Simulation summary

r²SCAN+rVV10 gives the reaction C2H2(g) → C2H2* (addition to dangling bonds; one C atom bonds to each site) at an atom of a step's edge and a top atom bonded to it (bare Si and bare C) on stepped (0001̄) surface of 4H-SiC (bilayer step height), all other surface sites capped by H (2.62 nm² slab cell) a d(C–Si) at the TS (bond formed) of 2.24 Å, a d(C–C) at the TS (bond formed) of 2.72 Å and a lower bound on the imaginary frequency of the transition state of 209 1/cm.